DFT results

Within RPBE, NiSi2 in Fm-3m (fluorite-type structure, in tension along [100], other stresses relaxed) is found to have a tensile Cauchy stress σ at a strain of 15% of 10.9 GPa, a tensile Cauchy stress σ at a strain of 17.5% of 12.5 GPa, a tensile Cauchy stress σ at a strain of 20% of 14.1 GPa, a tensile Cauchy stress σ at a strain of 22.5% of 15.5 GPa, a tensile Cauchy stress σ at a strain of 25% of 16.6 GPa and a tensile Cauchy stress σ at a strain of 27.5% of 17.7 GPa. Ordered Si-for-W substitution (1 per 16 W sites) in tungsten (W) in Im-3m, #229 (W15Si cell in Pm-3m, no net charge, uniaxial-stress tension in [100], other stress components zero) was studied in RPBE, where its tensile Cauchy stress σ at a strain of 1% equals 3.32 GPa, its tensile Cauchy stress σ at a strain of 2.5% equals 7.90 GPa, its tensile Cauchy stress σ at a strain of 5% equals 14.3 GPa, its tensile Cauchy stress σ at a strain of 7.5% equals 18.9 GPa, its tensile Cauchy stress σ at a strain of 10% equals 21.1 GPa and its tensile Cauchy stress σ at a strain of 12.5% equals 22.4 GPa. Within DFT-PBEsol, Ru in Fm-3m (in tension along [110], other stresses relaxed) (remark: past the first instability in r2SCAN) is found to have a tensile Cauchy stress σ at a strain of 17.5% of 39.2 GPa. Ordered Fe-for-Ti substitution (1 per 8 Ti sites) in titanium nitride (TiN) in Fm-3m, #225 (neutral Ti7FeN8 cell of symmetry Fm-3m, in tension along [100], other stresses relaxed) was studied in RPBE, where its tensile Cauchy stress σ at a strain of 1% equals 4.03 GPa, its tensile Cauchy stress σ at a strain of 2.5% equals 9.29 GPa, its tensile Cauchy stress σ at a strain of 5% equals 16.2 GPa, its tensile Cauchy stress σ at a strain of 7.5% equals 21.2 GPa, its tensile Cauchy stress σ at a strain of 10% equals 24.4 GPa and its tensile Cauchy stress σ at a strain of 12.5% equals 26.0 GPa. niobium trialuminide (NbAl3) in I4/mmm, #139 (D0₂₂ structure, uniaxial strain (not stress) normal to (100), lateral lattice constrained) was studied in RPBE, where its tensile Cauchy stress σ at a strain of 1.2% equals 2.78 GPa, its tensile Cauchy stress σ at a strain of 3% equals 6.67 GPa, its tensile Cauchy stress σ at a strain of 6% equals 12.4 GPa, its tensile Cauchy stress σ at a strain of 9% equals 17.2 GPa, its tensile Cauchy stress σ at a strain of 12% equals 21.0 GPa and its tensile Cauchy stress σ at a strain of 15% equals 24.0 GPa. BaF2 in Fm-3m (fluorite-type structure, in tension along [110], other stresses relaxed) was studied in RPBE, where its tensile Cauchy stress σ at a strain of 15% equals 5.10 GPa. Within DFT-PBEsol, zinc oxide (ZnO) in P63mc, #186 (wurtzite phase, strained uniaxially along the (11-20) normal, zero transverse strain) is found to have a tensile Cauchy stress σ at a strain of 18% of 25.3 GPa. Within RPBE, SnO2 in P42/mnm (rutile-type structure, in tension along [100], other stresses relaxed) is found to have a tensile Cauchy stress σ at a strain of 1% of 1.09 GPa, a tensile Cauchy stress σ at a strain of 2.5% of 2.74 GPa, a tensile Cauchy stress σ at a strain of 5% of 5.47 GPa, a tensile Cauchy stress σ at a strain of 7.5% of 8.15 GPa, a tensile Cauchy stress σ at a strain of 10% of 10.7 GPa and a tensile Cauchy stress σ at a strain of 12.5% of 13.0 GPa. boron nitride (BN) in P63mc, #186 (hexagonal wurtzite, tensile loading parallel to [0001], cell otherwise free to deform) was studied in DFT-PBEsol, where its tensile Cauchy stress σ at a strain of 1% equals 10.1 GPa, its tensile Cauchy stress σ at a strain of 2.5% equals 23.8 GPa, its tensile Cauchy stress σ at a strain of 5% equals 42.6 GPa, its tensile Cauchy stress σ at a strain of 7.5% equals 55.8 GPa, its tensile Cauchy stress σ at a strain of 8.8% equals 59.1 GPa and its tensile Cauchy stress σ at a strain of 10% equals 60.5 GPa. Within RPBE, tin (Sn) in I41/amd, #141 (β-Sn-type lattice, uniaxial tension in the [001] direction, transverse and shear stresses relaxed) (remark: past the first instability in r2SCAN) is found to have a tensile Cauchy stress σ at a strain of 5% of 2.21 GPa, a tensile Cauchy stress σ at a strain of 7.5% of 2.82 GPa, a tensile Cauchy stress σ at a strain of 10% of 3.19 GPa, a tensile Cauchy stress σ at a strain of 12.5% of 3.44 GPa, a tensile Cauchy stress σ at a strain of 15% of 3.51 GPa and a tensile Cauchy stress σ at a strain of 17.5% of 3.46 GPa. titanium dioxide (TiO2) in I41/amd, #141 (anatase-type lattice, tensile strain along [100] under uniaxial stress, other stresses relaxed) was studied in RPBE (remark: past the first instability in r2SCAN), where its tensile Cauchy stress σ at a strain of 20% equals 17.9 GPa, its tensile Cauchy stress σ at a strain of 22.5% equals 17.9 GPa, its tensile Cauchy stress σ at a strain of 25% equals 17.6 GPa and its tensile Cauchy stress σ at a strain of 27.5% equals 17.3 GPa. RhSi in P213 (B20 structure, in tension along [110], other stresses relaxed) was studied in DFT-PBEsol, where its tensile Cauchy stress σ at a strain of 1% equals 2.51 GPa, its tensile Cauchy stress σ at a strain of 2.5% equals 5.99 GPa, its tensile Cauchy stress σ at a strain of 5% equals 10.9 GPa, its tensile Cauchy stress σ at a strain of 7.5% equals 14.7 GPa, its tensile Cauchy stress σ at a strain of 10% equals 17.3 GPa and its tensile Cauchy stress σ at a strain of 11.2% equals 18.0 GPa.